Calculated properties

When potassium incorporated on the barium sublattice (K_Ba) in BaPdAlSi2 (space group I-4m2) (1 out of 5) is calculated with r2SCAN meta-GGA, the energy of substitution is 1.59 eV.